| formula | symmetry | case | method | remark | result | observed |
|---|---|---|---|---|---|---|
| Cs6OSe2 | P-3m1, trigonal | at 1.5 GPa | DFT-PBEsol | - | electron effective mass m* 0.34 m_e | - |
| Ta3Cu2 | I4/mmm | - | EAM (force field) | - | VRH shear modulus G 42.67 GPa; E_VRH 115.1 GPa; single-crystal elastic constant C11 147.0 GPa; single-crystal elastic constant C12 118.0 GPa; single-crystal elastic constant C13 110.8 GPa; single-crystal elastic constant C33 170.4 GPa | - |
| Lu2IrCo | P4/mmm, tetragonal | at 5 GPa | LAK | - | electronic density of states near the Fermi level (within about 0.2 eV) 0.331 states/eV per atom; mean carrier speed at the Fermi energy 6.040 10⁵ m/s; spin polarisation near the Fermi level 4.58 %; max. atomic spin moment ms 1.392 μB | - |
| cubic ZrO2 | Fm-3m, cubic | - | DFT-r2SCAN | - | Poisson's ratio from the Hill-averaged bulk and shear moduli 0.304; longitudinal acoustic velocity (polycrystalline average) 8.141 km s⁻¹; polycrystalline transverse sound velocity 4.318 km s⁻¹; elastic-constant Debye temperature TD 646.3 K | Poisson's ratio = 0.32 (cubic, ceramic, cubic form); ZrO2 (phase not stated): longitudinal speed of sound = 7020 m/s, or 7.02 km/s (ceramic, sample density 5.70 g/cm3), transverse speed of sound = 3660 m/s (ceramic, sample density 5.70 g/cm3) |
| BeZnTe2 | P-4m2, tetragonal | +0.75% biaxial strain in the (001) plane | TASK | - | theoretical electronic band gap 2.7 eV | - |
| Sr2CoCuP2 | P-6m2, hexagonal | - | DFT-r2SCAN | - | mass per unit volume 4.950 g/cm^3; avg. NN distance rNN 2.580 Å; cell parameter a 3.951 Å; c 8.923 Å; average distance from the Co site to its 3 nearest neighbors 2.281 Å | - |
| BaCeCo2O6 | P4/mmm, tetragonal | - | rev-vdW-DF2 | doubtful | net spin moment 0.2 μ_B/atom | - |
| Ta2Ir5RuGe4 | I4/mmm, tetragonal | - | PET-MAD-S 1.6 (machine-learned potential) | - | atomic volume 15 Å³ per atom | - |
| TiPtCoCu | Pmmm, orthorhombic | - | MS2 | - | theoretical electronic band gap 0.0 eV | - |
| MgPd2Zn | Fm-3m, cubic | - | DFT-HSE06 | - | electronic density of states near the Fermi level (within about 0.2 eV) 0.358 states/eV per atom; mean carrier speed at the Fermi energy 8.401 10⁵ m/s | - |
| VRuCoGa | P4mm | - | DFT-PBEsol | - | longitudinal acoustic velocity (polycrystalline average) 5.635 km s⁻¹; polycrystalline transverse sound velocity 2.893 km s⁻¹; elastic-constant Debye temperature TD 416.6 K | - |
| TaFe6Ga | P4/mmm | -1.5% uniaxial strain along [001] | PBEsol+DMFT | - | largest persistent d-electron local moment in the paramagnet 1.631 μB; highest instantaneous on-site magnetic moment of the d electrons 2.219 μB | - |
| Ti3Co5Al2 | P4/mmm | - | DFT-PBEsol | - | net spin moment 0.2 μ_B/atom | - |
| YTlSe2 | R-3m, rhombohedral | on the lattice of ScTlSe2 | DFT-HSE06 | - | theoretical minimum direct band gap 2.714 eV | - |
| ScBiO4 | Cmmm, orthorhombic | -0.5% biaxial strain in the (010) plane | MN12-SX | - | theoretical electronic band gap 2.3 eV | - |
| Ta7TiAu4 | I4mm, tetragonal | - | PET-OMat-S (machine-learned potential) | - | K0 181 GPa | - |
| In8P3Sb5 | Cm | Cm order with 29% unlike pairs | DFT-HSE06 | - | theoretical electronic band gap 0.3 eV | - |
| Pb3CdSnTe5 | R-3m, rhombohedral | R3m order with 14% unlike pairs | DFT-r2SCAN | - | formation enthalpy -0.4 eV per atom | - |
| Rb3TaSe4 | I-43m, cubic | - | DFT-PBEsol | - | atomic volume 35 Å³ per atom | - |
| C8H20AsLiO4 | C2/c | at 9 GPa | SevenNet-l3i5+D3(BJ) (machine-learned potential) | doubtful: it relaxed to a cell whose proportions differ from the given one's by over 8%; without LO-TO splitting | ω_max(Γ) 3239 cm^-1 | - |
| HgFe | P4/mmm, tetragonal | on the lattice of PtFe | DFT-PBEsol | doubtful | atomic orbital magnetic moment (most magnetic element) 0.023 μB | - |
| Ca2VO3 | Immm, orthorhombic | - | DFT-HSE06 | - | net spin moment 0.0 μ_B/atom | - |
| Ga7N5P2 | I-4m2, tetragonal | +2% uniaxial strain along [001], other dimensions held | DFT-PBEsol | - | electronic density of states near the Fermi level (within about 0.4 eV) 0.078 states/eV per atom; strain energy per atom 3.158 meV per atom; longitudinal stress in uniaxial tension (+) or compression (−) 3.770 GPa | - |
| In3Te4 | C2/m, monoclinic | - | DFT-PBEsol | - | formation enthalpy -0.2 eV per atom | - |